Computed values

formula	symmetry	system	method	remark	result
2H-MoS2	P63/mmc	F on S's site next to interstitial H, 2H polytype, at the measured lattice, charge 0	r2SCAN	such values missed their lab check, which had only other elements	ΔE_B(S 2p) w.r.t. perfect bulk (initial-state approx., 1 atom, 3.6 Å from defect center) -0.01 eV; ΔE_B(S 2p) relative to the perfect crystal (initial state, mean of 2 atoms 3.7 Å from the defect centre) -0.01 eV; ΔE_B(Mo 3d) w.r.t. perfect bulk (initial-state approx., 1 atom, 4.1 Å from defect center) 0.00 eV; ΔE_B(S 2p) relative to the perfect crystal (initial state, mean of 2 atoms 4.3 Å from the defect centre) -0.13 eV; ΔE_B(S 2p) relative to the perfect crystal (initial state, mean of 2 atoms 4.4 Å from the defect centre) 0.12 eV; ΔE_B(Mo 3d) w.r.t. perfect bulk (initial-state approx., 1 atom, 4.9 Å from defect center) -0.09 eV
2H-tungsten(IV) sulfide	-	Mo_W, 2H polytype, experimental lattice constants, charge state 0	r2SCAN	such values missed their lab check, which had only other elements	ΔE_B(S 2p) relative to the perfect crystal (initial state, mean of 6 atoms 2.4 Å from the defect centre) -0.02 eV; ΔE_B(W 4f) relative to the perfect crystal (initial state, mean of 6 atoms 3.2 Å from the defect centre) 0.01 eV; ΔE_B(S 2p) relative to the perfect crystal (initial state, mean of 3 atoms 4.0 Å from the defect centre) 0.00 eV